Y substituting for Al at the (01-12) twin boundary in corundum Al2O3, charge state q = 0, one solute per 0.98 nm² of boundary by DD-PBE0 (remark: not checked against measurements) -> energy of the solute at its most stable segregation site minus that on a substitutional site in bulk Al$_2$O$_3$ -1.26 eV
HfO$_2$ on indium-terminated (001) InAs, O atom (bonded to 1 Hf at 1.93 Å and 1 In at 2.02 Å with an angle of 128°; at the interface) in a stack by PBEsol ΔSCF on HSE06 geometries (remark: atoms' shifts narrowly missed their lab check; one small model of the interface) -> O 1s chemical shift from the average binding energy in the bulk-like region of the amorphous HfO$_2$ -1.36 eV, initial-state component of the oxygen 1s chemical shift from the mean peak position inside the amorphous HfO$_2$ -0.71 eV, final-state contribution to the O 1s core-level shift relative to the mean line inside the amorphous HfO$_2$ -0.65 eV
diamond cubic Si, substitutional oxygen atom (O$_{\mathrm{Si}}$), lowest-energy structure taken separately for each charge by DD-r²SCAN -> (0/-1) charge transition level above the VBM 0.82 eV, linear pressure coefficient of ε(0/-1) − E$_{VBM}$ 18 meV/GPa, pressure derivative of the (0/-1) level depth below the conduction-band minimum -35 meV/GPa; vs observed: Si (Fd-3m): defect level above the valence band = 0.03 eV (for O, acceptor)
gas-phase conversion of RhH(CO)$_4$ to RhI(CO)$_4$ via protonolysis by HI with release of H$_2$ by PBE0-D3(BJ)//ωB97X-D3(BJ) (remark: the same calculation in ωB97M-V missed its lab check on activation energies) -> enthalpic barrier at 298 K from infinitely separated reactants along the singlet reaction path 98.0 kJ mol⁻¹
near-interfacial V_O in an amorphous Al$_2$O$_3$/InGaZnO$_4$ bilayer, both layers amorphous, site with 2 Ga and 1 Zn neighbors in amorphous InGaZnO$_4$, 2.4 Å away from interface 1 by HISS (remark: one site in one model; a metastable level in HSE06; the glass itself may hold the carrier; the same calculation in HSE06 missed its lab check) -> (+1/0) charge transition level above the a-InGaZnO$_4$ VBM 2.93 eV
Zr-for-Hf substitution at the (100)-plane 180° ferroelectric domain wall in o-phase (Pca2_1) Hf$_{0.5}$Zr$_{0.5}$O$_2$, with the tetragonal pattern reversed and the polar layers in register, cations ordered in planes that alternate along c, charge 0, defect at (0, 0, 0) of the non-polar parent's cell, one defect per 51 Å² of wall by PBEsol on r²SCAN+rVV10 geometries (remark: not checked against measurements) -> binding energy between defect and domain wall, E$_b$ > 0 for attraction 0.027 eV, magnitude of the energy change of the defect from one domain to the other 0.000 eV
single Cl adatom on a freestanding 1T-ZrSe$_2$ monolayer by r²SCAN+rVV10 (remark: depends on the cell's size; not checked against measurements) -> binding energy of the free neutral atom to the sheet (positive if bound) 1.44 eV
polar orthorhombic (space group No. 29) Hf$_{0.5}$Zr$_{0.5}$O$_2$ co-substituted with Gd (3.12% of cation sites) and Ga (3.12% of cation sites) plus compensating O-site vacancies (1.56% of O sites), relaxed lattice parameters and positions (zero stress), one Hf$_{15}$Zr$_{15}$GdGaO$_{63}$ SQS, no configurational averaging by DFT-LDA (remark: not checked against measurements) -> a lattice parameter 5.191 Å, unit-cell parameter b 5.007 Å, cell parameter c 5.030 Å
monoclinic HfO2 in P21/c, interstitial C, charge +1, spin 1/2, about C1 symmetry, nucleus: Hf with 7 O at 2.04 to 2.32 Å, 3.35 Å from the atom with the most spin by PBEsol on HSE06 geometries -> ∫(ρ↑ − ρ↓) dV over the atom's Voronoi cell 0.012 electrons
gas-phase dissociation Hf(NMe2)2(NEtMe) → Hf(NMe2)(NEtMe) + NMe2 by B2GP-PLYP-D3(BJ)//ωB97X-D3(BJ) (remark: not checked against measurements) -> BDE(0 K) 3.86 eV
adsorbate-free TiN(100), ordered monolayer of the phosphonic acid C18H39O3P (R-PO(OH)2 → RPO3* + H2, R = octadecyl) by BEEF-vdW on rev-vdW-DF2 geometries (remark: not checked against measurements; a small difference, which magnifies errors; at one density or more, includes a rearrangement of the surface) -> reaction energy ΔE$_r$ per molecule inserted into the monolayer (from 3.74 to 4.48 molecules/nm², negative if downhill) -2.8 eV
gaseous Hf(O)H, name: hydridooxohafnium by ωB97M-V//ωB97X-D3(BJ) -> Hf 6s character of the excess-electron orbital in the relaxed anion 54 %, Hf 5d character of the excess-electron orbital in the relaxed anion 21 %, H 1s character of the excess-electron orbital in the relaxed anion 8 %, proportion of the added electron's orbital lying outside the occupied shells of the free atoms at the optimized anion geometry 15 %, rms radius of the added electron's orbital at the anion equilibrium geometry 2.2 Å
pristine W(110), tricarbonyl(1,3-cyclohexadiene)ruthenium adsorbed, A = 1.13 nm² per cell by r²SCAN+rVV10 -> Δμ per cell on adsorption (positive for positive end outward) 0.55 e Å, adsorption-induced work function change -0.88 eV, zero-point energy correction to the adsorption energy -0.07 eV, entropy change on adsorption (harmonic approximation, 250 °C, 1 bar) -263 J/(mol K)
bare Ru(0001) surface, C atom (bonded to 3 H and C; C-C 1.53 Å) of intact adsorbed AlEt3, areal coverage of 0.99 per square nanometer by RPBE ΔSCF on r²SCAN+rVV10 geometries (remark: its lab check passed, but had no case like this; partly dissociated, with a bond stretched by over 18%) -> C 1s core-electron binding energy (CEBE) from E$_F$ on a scale anchored to one measured line 284.45 eV
the reaction Rh(CH2CHCH2)3(g) → Rh(s) + 21/4 C(s) + 15/4 CH4(g) by RPBE//rev-vdW-DF2 (remark: this method missed its lab check, putting depositions too far uphill) -> ZPE-uncorrected reaction energy (electronic energies only) -4.77 eV, ΔG$_{rxn}$ (200 °C, each gas at 1 bar) -6.46 eV, ΔG$_{rxn}$ (300 °C, each gas at 1 bar) -6.78 eV, ΔG$_{rxn}$ (400 °C, each gas at 1 bar) -7.08 eV
surface reaction SiHBr(ads) → SiH(ads) + Br(ads) on C49-TiSi$_2$(021) with Si termination (lattice parameters a < c < b) by harmonic transition-state theory on r²SCAN+rVV10//rev-vdW-DF2 (remark: the same calculation in rev-vdW-DF2 missed its lab check on barriers) -> log10 of the forward rate constant in s⁻¹ at 200 °C 10.2, log10 of the forward rate constant in s⁻¹ at 300 °C 10.6, log10 of the forward rate constant in s⁻¹ at 400 °C 10.9, lg(k$_{rev}$/s⁻¹) at 300 °C, site-normalised, unit coverages 4.1
bare amorphous InGaZnO4, surface In atom (bonded to 3 O, and to C of the adsorbate; 0.6 Å below the adsorbate-free surface's top heavy atom) beside reacted AlMe3 (split into C2H6Al (on O and Zn) and CH3 (on In)), coverage 0.86 per nm² by r²SCAN ΔSCF on r²SCAN+rVV10 geometries (remark: its lab check passed, but had no case like this; one small patch, and a learned potential made the glass; other products may be lower) -> In 3d5/2 CLS relative to the substrate component -0.31 eV, initial-state contribution to the In 3d5/2 core-level shift relative to the substrate peak -0.43 eV, final-state contribution to the In 3d5/2 core-level shift relative to the substrate peak 0.12 eV
(0001) face of alpha-quartz SiO$_2$ bearing 9.7 geminal silanols per square nanometer, etch step (*O)SiF3 + HBr(g) → *OH + SiBrF3(g) (HBr breaking the last Si-O back bond; once the site has reacted with 1 HF), simulation cell of 1.44 nm² by r²SCAN+rVV10 (remark: this method missed its lab check on barriers) -> energy barrier from the adsorbed reactants to the transition state 1.52 eV, transition-state energy relative to the separated reactants 1.26 eV, reverse barrier from the adsorbed products 1.33 eV, overall energy barrier (largest increase from any state to a subsequent one, including desorption) 1.52 eV
the aqueous equilibrium [Sb(OH)3] + H2O ⇌ [Sb(OH)4]⁻ + H⁺ by ωB97M-V/SMD//B3LYP-D4 with 12 explicit outer waters plus a DLPNO-CCSD(T) correction found without them (remark: the same calculation in ωB97M-V/SMD missed its lab check; the method's mean absolute error on like measurements is 1.9 log units) -> pK_a at 25 °C 14.1
Mo(NMe2)4 adsorbed on bare Cu2O(111), coverage 0.81 per nm², intact by ωB97M-V//r²SCAN+rVV10 (remark: not checked against measurements; partly dissociated, with a bond stretched by over 18%) -> adsorption energy (negative if bound) -3.41 eV
electron-impact ion-pair formation from gas-phase AsHF$_2$ giving AsHF⁺ and F⁻ by B2GP-PLYP-D3(BJ)//ωB97X-D3(BJ) (remark: not checked against measurements) -> thermochemical reaction threshold ΔE(0 K) 10.45 eV
non-crystalline In-Zn oxide of metal composition In:Zn = 1:1, O atom (bonded to 2 In and 2 Zn; 3.93 Å from the defect) at interstitial H (charge +1; as a hydroxyl; nearest metals Zn at 2.2 Å, Zn at 2.3 Å, In at 2.4 Å, Zn at 2.8 Å and In at 2.9 Å) by r2SCAN meta-GGA (remark: not checked against measurements; a learned potential made the glass; without the cell's charged background, about 0.2 eV higher per unit of positive charge; with the core hole its sign may differ) -> initial-state ΔBE(O 1s) vs. the O mean in the defect-free film 0.00 eV, O 1s binding energy shift in the initial-state approximation, relative to the same atom without the defect 0.20 eV
amorphous In-Ga-Zn-O (In:Ga:Zn = 2:1:1), Zn atom (neighbours O at 1.96, 2.00, 2.07 and 2.16 Å; H at 1.72 Å; nearest metal Zn at 2.81 Å; 1.72 Å from the defect) at interstitial H (charge -1; as H on metal; nearest metals Zn at 1.7 Å, Zn at 1.8 Å, In at 2.1 Å, In at 3.1 Å and In at 3.3 Å) by r2SCAN meta-GGA (remark: not checked against measurements; a learned potential made the glass; usually not the lowest form at this charge; without the cell's charged background, about 0.2 eV higher per unit of positive charge; with the core hole its sign may differ) -> initial-state ΔBE(Zn 1s) vs. the Zn mean in the defect-free film 0.11 eV, Zn 1s binding energy shift in the initial-state approximation, relative to the same atom without the defect -0.04 eV
the reactant complex of the gas-phase insertion TiCpCl3 + SiH2 → Ti(SiH2Cl)CpCl2, singlet by r²SCAN-D4//ωB97X-D3(BJ) (remark: not checked against measurements) -> ΔH_298 with respect to the isolated reactants -98.3 kJ mol⁻¹
bare Cu(111) surface, O atom (in ClMoO2; bonded to Mo, and to Cu of the surface; one of 2 alike) of the adsorbed product of the step MoO2Cl2 → MoO2Cl* + Cl*, areal coverage of 1.14 per square nanometer by r²SCAN ΔSCF on r²SCAN+rVV10 geometries (remark: its lab check passed, but had no case like this; the product may have lower forms) -> O 1s core-electron binding energy (CEBE) from E$_F$ on a scale anchored to one measured line 530.05 eV
a shorted capacitor of polar (Pca21) Hf0.5Zr0.5O2 (001) between IrAl(110) electrodes, 8 cation planes thick, ordered alloy, CsCl-type IrAl strained to fit the film, abrupt single-domain model, polarization counted from cubic fluorite, planes counted from the interface that the polarization points away from by r²SCAN+rVV10 (remark: not checked against measurements) -> average cation charge from Bader analysis in cation layer 1 2.54 e, average cation charge from Bader analysis in cation layer 2 2.67 e, average cation charge from Bader analysis in cation layer 3 2.67 e, average cation charge from Bader analysis in cation layer 4 2.67 e, average cation charge from Bader analysis in cation layer 5 2.67 e, average cation charge from Bader analysis in cation layer 6 2.67 e
(10-11) twin boundary in WC-type WC by LAK + Landauer transport (remark: the same calculation in r2SCAN missed its lab check on pure metals' clean boundaries) -> resistance-area product 4.15 fΩ m², ⟨R⟩, average electron reflection probability 46.6 %, Landauer conductance per unit area 0.1123 ×10¹⁵ S/m²
the gas-phase reaction BH3 → BH2 + H by a collision-limit estimate on ωB97M-V//PBE0-D3(BJ) with Lindemann falloff (remark: not checked against measurements) -> upper-limit log10 k (k in s⁻¹) at 300 °C with 100 Pa of N$_2$ as bath gas -28.8
Si (Fd-3m) with Tl on 3.12% of the Si sites (1.5×10²¹ cm⁻³), periodic array of neutral dopants, at the undoped r2SCAN lattice, no spin-orbit coupling by HSE06 on r²SCAN geometries (remark: not checked against measurements) -> hole Fermi energy (E$_v$ − E$_F$) with the acceptors replaced by host atoms and their holes compensated by jellium 0.397 eV
amorphous In-Ga-Zn oxide (In:Ga:Zn = 4:2:3), Ga atom (bonded to 4 O at 1.85 to 1.87 Å), defect-free, quenched sample 4 by r2SCAN meta-GGA (remark: such values missed their lab check; a learned potential made the glass) -> nuclear quadrupole coupling constant C_Q of ⁷¹Ga 39.8 MHz, electric field gradient asymmetry parameter 0.11
the gas-phase protolysis WOCl4 + (CH3)2NNH2 → WO(CH3N(CH3)NH)Cl3 + HCl by transition-state theory with Eckart tunneling on PW6B95-D3(BJ)//ωB97X-D3(BJ) (remark: the same calculation in ωB97M-V missed its lab check on rates; overstated, as the saddle lies below the reactants) -> log₁₀[k$_∞$(100 °C)/(cm³ molec⁻¹ s⁻¹)] -12.7, log₁₀[k$_∞$(200 °C)/(cm³ molec⁻¹ s⁻¹)] -13.3, log₁₀[k$_∞$(300 °C)/(cm³ molec⁻¹ s⁻¹)] -13.7, log₁₀[k$_∞$(400 °C)/(cm³ molec⁻¹ s⁻¹)] -13.9
splitting of chemisorbed CHNH into adsorbed CNH and a hydrogen adatom on Al-terminated Al$_3$Ta(110) by RPBE//rev-vdW-DF2 (remark: not checked against measurements) -> surface reaction energy ΔE, each adsorbate in its own cell 1.18 eV